Simulation summary

| crystal | symmetry | case | theory | remark | ⁹¹Zr dipolar hyperfine term T (A∥ = a_iso + 2T) [MHz] |
|---|---|---|---|---|---|
| monoclinic ZrO2 | - | La incorporated on the Zr sublattice (La_Zr), charge 0, spin 1/2, about C1 symmetry, nucleus: Zr with 7 O at 2.01 to 2.34 Å, 2.12 Å from the atom with the most spin | r2SCAN on HSE06 geometries | a lower, rearranged state exists; the isotropic part lacks core polarization; in a test radical the isotropic part was over 25% off the all-electron value | -1.19 |
| HfZrO4 | Pc | N on O's site, polar orthorhombic phase, Hf and Zr in alternate (001) planes, charge +2, spin 1/2, on the O site with 2 Hf and 1 Zr at a mean 2.11 Å, about C1 symmetry, nucleus: Zr with 7 O at 2.02 to 2.45 Å, 3.25 Å from the atom with the most spin | r2SCAN on HSE06 geometries | the isotropic part lacks core polarization; in a test radical the isotropic part was over 25% off the all-electron value | -2.29 |